Simulation summary

Q: What does PBEsol (partly with r2SCAN force constants) + T-matrix give for Ni at an interstitial site (Ni(i)) in α-Al2O3 (charge state q = 0) (remark: not checked against measurements)?
A: The lowest frequency of resonant phonon scattering, identified from phase shifts, sharp or broad is 2.1 THz.

Task: estimate the r2SCAN + T-matrix result for manganese on the carbon site in 3C-SiC (q = +1, 2S = 2, relaxed to a structure like Mn_i + adjacent vacancy) (remark: not checked against measurements; the defect's scattering is probably a little low; a charged defect's resonance can depend on the cell's size; leaves out scattering by the defect's spin or reorientation).
Answer: lowest frequency of resonant phonon scattering, identified from phase shifts, sharp or broad 4.8 THz

Q: What does r2SCAN + T-matrix give for Re replacing Mg (ReMg) in MgO (charge state +2, 3 unpaired electrons) (remark: not checked against measurements; the defect's scattering is probably a little low; a charged defect's resonance can depend on the cell's size; leaves out scattering by the defect's spin or reorientation)?
A: The lowest frequency of resonant phonon scattering, identified from phase shifts, sharp or broad is 4.4 THz.

Q: What does PBEsol (partly with r2SCAN force constants) + T-matrix give for Ti replacing Ga (TiGa) in ZnInGaO4 (R3m, No. 160) (modeled as ordered, charge state q = +1) (remark: not checked against measurements; the defect's scattering is probably a little low; a charged defect's resonance can depend on the cell's size; the real, disordered material conducts heat much less well)?
A: The lowest frequency of resonant phonon scattering, identified from phase shifts, sharp or broad is 2.9 THz.

Task: estimate the r2SCAN + T-matrix result for Au at an interstitial site (Au(i)) in Ge (q = +1) (remark: not checked against measurements; rough, as an atom is too loosely held to be harmonic).
Answer: lowest frequency of resonant phonon scattering, identified from phase shifts, sharp or broad 1.0 THz